First-principles data

Task: estimate the HSE06@PBE result for NbLiS3(11-20) in R3c (9.5 Å thick film).
Answer: calculated smallest direct gap 2.347 eV

Q: What does DFT-PBEsol give for CsCl-type cesium bromide(110) in Pm-3m (18.0 Å thick film)?
A: The calculated smallest direct gap is 3.979 eV.
As measured, bulk CsBr (Pm-3m) has a band gap of 7.3 eV.

Q: What does DFT-PBE give for the (010) surface of OsSbSe in P21/c (6.3 Å film) (remark: doubtful: it includes the strain energy of another functional's geometry)?
A: The specific surface energy is 1.12 J/m².

Q: What does SCAN give for AlV(110) in P4/mmm (15.1 Å thick film)?
A: The workfunction is 4.34 eV.

Task: estimate the DFT-PBEsol result for a (001) slab of manganese sulfide (MnS) in Fm-3m (14.9 Å thick film) (remark: not the ground state).
Answer: DOS within ~0.2 eV of E_F 0.560 states/eV per atom, DOS spin polarization near E_F -23.97 % and highest spin moment of any atom 4.004 Bohr magnetons

Task: estimate the revPBE result for B1 lead sulfide(001) (17.7 Å thick film).
Answer: electron affinity (EA) 3.23 eV
Experimentally, PbS (Fm-3m) has an electron affinity of 4.6 eV (300 K).

Q: What does DFT-HSE06 give for Li2Zn2PAs in R3m (under +1.2% of biaxial strain in the (0001) plane ({111} on the underlying cubic axes))?
A: The calculated widest band gap in the vicinity of the Fermi level is 1.765 eV and the calculated energy of the lowest unoccupied state relative to the highest occupied state is 1.765 eV.

Q: What does DFT (LDA) give for an In-on-Bi substitution (site 6 of 8) in ordered Bi2Te0.25Se0.75 in P3m1 (1 in every 32 substituted) (remark: doubtful: it includes the strain energy of another functional's geometry)?
A: The substitution energy is 0.37 eV.